First-principles data

Task: estimate the DFT (PBEsol) result for PbSrTi2O6 [P4/mmm, #123].
Answer: E_f -2.8 eV per atom

Task: estimate the revPBE result for Ba2LaTaO6 [P4/mmm] (remark: doubtful: it includes the strain energy of another functional's geometry).
Answer: E_f -2.8 eV per atom